DFT results

r²SCAN+rVV10 gives intermetallic Ni4Au2Sn7 [C2/m, no. 12] (remark: doubtful: it includes the strain energy of another functional's geometry) an E_form of -0.2 eV/atom.
r2SCAN predicts that Sc5ZrN6 (scandium zirconium nitride) [C2/m, no. 12] has a lowest zone-center optical phonon frequency (negative if imaginary) of 199.3 cm⁻¹.